We ran r2SCAN on HSE06 geometries on Sn<sub>Hf</sub>-Nb<sub>Hf</sub> in monoclinic hafnium oxide (P2<sub>1</sub>/c) (charge -2, spin 1/2, about C1 symmetry, nucleus: Hf with 7 O at 2.05 to 2.23 Å, 3.39 Å from the atom with the most spin) and found that its Voronoi atomic spin population ρ is 0.007 electrons.
When a surface O atom (bonded to 2 H and 2 La; donating an H bond to Cl, donating an H bond to O; 0.2 Å above the adsorbate-free surface's top heavy atom) beside intact adsorbed MoO2Cl2 on hydroxylated hexagonal La2O3(0001), with 10.0 OH per nm² (coverage 0.83 per nm²) is calculated with r2SCAN ΔSCF on r2SCAN+rVV10 geometries (remark: its lab check passed, but had no case like this; one of several forms of this termination; the surface is metastable, as it has a lower form; partly dissociated, with a bond stretched by over 18%; a bond of the surface opens; a little less sure, as it converged slowly), the E<sub>B</sub>(O 1s) (adsorbate-free surface E<sub>vac</sub> = 0, calibrated to one experimental line) is 536.12 eV.
When dissolved Ca in Cu (Fm-3m) is calculated with PBEsol on r2SCAN geometries (remark: the same calculation in r2SCAN missed its lab check on differences between solutes), the activation energy for vacancy-mediated diffusion at equilibrium, referenced to the most stable site is 1.46 eV.
We ran RPBE//rev-vdW-DF2 on the reaction TaBr5* → TaBr4* + Br* on Al-terminated Al3Ta(110) precovered with 5.0 C2H5 per nm² (1.4 nm² cell) (remark: the layer rearranges into a higher form than its reference, and a lower one may exist) and found that its saddle-point energy with respect to the gaseous reactant is 1.60 eV.
We ran r2SCAN+rVV10//rev-vdW-DF2 on the dissociation of Al(CH<sub>3</sub>)<sub>2</sub>Cl* into Al(CH<sub>3</sub>)Cl* and CH<sub>3</sub>* on the Al-terminated RuAl(100) slab precovered by CH<sub>3</sub> at 6.5 per nm² (1.07 nm² cell) (remark: the same calculation in rev-vdW-DF2 missed its lab check on clean surfaces' barriers; an adsorbed state may be short-lived; the saddle has no imaginary mode on a rigid slab; the layer rearranges into a higher form than its reference, and a lower one may exist) and found that its transition-state energy relative to the adsorbed reactant is 1.23 eV.
We ran hybrid DFT (HSE06) on V_O + H near the interface of a-HfO<sub>2</sub> on a-SiO<sub>2</sub> (2.7 Å into the amorphous HfO2 from interface 1) (remark: one site in one model; this method missed its lab check) and found that its isotropic 177Hf hyperfine parameter at the most spin-polarized atom in charge state 0 is 17.5 MHz.
We ran G0W0@ωB97X-D3(BJ)//ωB97X-D3(BJ) on gaseous PtBr2(CO) (name: dibromo(carbonyl)platinum) (remark: not checked against measurements) and found that its ionization energy of occupied level 7, counted from the highest, degenerate levels grouped is 12.5 eV, its ionization energy of occupied level 8, counted from the highest, degenerate levels grouped is 12.8 eV, its ionization energy of occupied level 9, counted from the highest, degenerate levels grouped is 13.8 eV, its ionization energy of occupied level 10, counted from the highest, degenerate levels grouped is 14.2 eV, its ionization energy of occupied level 11, counted from the highest, degenerate levels grouped is 17.8 eV and its ionization energy of occupied level 12, counted from the highest, degenerate levels grouped is 18.6 eV.
We ran ωB97M-V/C-PCM//B3LYP-D4 on Al–Sb oxidation by Br₂(aq) in AlSb modeled as the AlCl₂(H₂O)-SbH₂ cluster (oxidation by a one-step mechanism, 1 mol dm⁻³ etchant, 3 explicit water molecules added) (remark: this method missed its lab check; rough, as its top isn't a saddle; the metal has fewer neighbors than in many solids, so may react far more easily than its film; the metal may hold too few waters; ωB97M-V's barriers on metals are below measured ones) and found that its free energy of activation ΔG<sub>act</sub> (25 °C, max. rise from reactants or any prior minimum) is 3.2 kJ/mol and its decadic logarithm of the Eyring–Polanyi rate per bond in s⁻¹ at 25 °C with etchant at 1 mol dm⁻³ is 12.2.
When the point defect Cd<sub>Ga</sub> in 3C-gallium phosphide is calculated with hybrid DFT (HSE06), the shortest Cd–P bond length, q = 0 is 2.45 Å, the displacement of Cd from the lattice site in charge state 0 is 0.04 Å, the shortest Cd–P bond length, q = -1 is 2.46 Å and the displacement of Cd from the lattice site in charge state -1 is 0.03 Å.
When gas-phase HF activation by Rh(CH<sub>2</sub>CHCH<sub>2</sub>)(CO) through oxidative addition to yield RhH(CH<sub>2</sub>CHCH<sub>2</sub>)F(CO) is calculated with ωB97M-V//ωB97X-D3(BJ), the Eckart-barrier tunneling enhancement factor at the highest saddle point at 100 °C is 2, the Eckart-barrier tunneling enhancement factor at the highest saddle point at 200 °C is 1.5, the Eckart-barrier tunneling enhancement factor at the highest saddle point at 300 °C is 1.3 and the Eckart-barrier tunneling enhancement factor at the highest saddle point at 400 °C is 1.2.
We ran TASK on an O vacancy with added NH near the interface of orthorhombic Hf0.5Zr0.5O2(100) on amorphous Al2O3 (0.0 Å into the amorphous Al2O3 from interface 1) (remark: one site in one model; shallow levels aren't counted; the passivant doesn't stay bonded at the defect; a more oxidized form may be more stable) and found that its thermodynamically stable charge state at E<sub>F</sub> = E<sub>VBM</sub> of orthorhombic Hf<sub>0.5</sub>Zr<sub>0.5</sub>O<sub>2</sub> is 4 e and its lowest-energy charge state with the Fermi level at the conduction-band minimum of orthorhombic Hf<sub>0.5</sub>Zr<sub>0.5</sub>O<sub>2</sub> is 0.00 e.
We ran HSE06-D3(BJ)//r2SCAN+rVV10 on the reaction O-H* + SiCl4 → O-SiCl3* + HCl (first ligand exchange) on chlorinated α-Al2O3(0001), with 5.1 terminal Cl and 5.1 bridging OH per nm² (1.37 nm² cell) (remark: r2SCAN+rVV10 missed its lab check on barriers) and found that its activation energy E<sub>a</sub> measured from the adsorbed state is 3.02 eV, its energy of the transition state with respect to the infinitely separated reactants is 2.68 eV, its transition-state energy relative to the adsorbed products is 1.13 eV and its overall energy barrier including desorption (largest rise from any state to a subsequent one) is 3.02 eV.
We ran r2SCAN+rVV10 on pyridine/clean IrO<sub>2</sub>(110) (coverage 0.83 per nm², intact) (remark: the thin slab distorts) and found that its net Bader charge of the adsorbate is 0.24 e and its work function shift upon adsorption is -1.38 eV.
We ran RPBE//r2SCAN+rVV10 on the reaction Ga* + F* + HCOOH(g) → Ga(HCOO)* + HF(g) at the added Ga atom (originally bonded to 6 F) on GaF<sub>3</sub>(01-12) with a single extra GaF<sub>3</sub> formula unit (2.01 nm² cell) (remark: not checked against measurements; a state may be metastable) and found that its reaction energy of ligand uptake is -0.26 eV.
We ran r2SCAN-D4//ωB97X-D3(BJ) on the gas-phase ion-pair formation e⁻ + BMe2(NiPr2) → BMe(NiPr2)⁺ + CH3⁻ + e⁻ (remark: not checked against measurements) and found that its E<sub>th</sub> (thermochemical, 0 K) is 9.27 eV.
We ran DFT (PBEsol) on the band of the antisymmetric C-H stretch of CH3 bonded to C (mixed with the symmetric C-H stretch of CH2 bonded to C and Ir; 2 modes per cell) at the reacting site before the step Et* + H* → C2H6 (earlier: C2H6 dissociates at a bond to H) on clean (111) surface of iridium (1.0 nm² cell) and found that its average bond length for the stretching mode is 1.112 Å.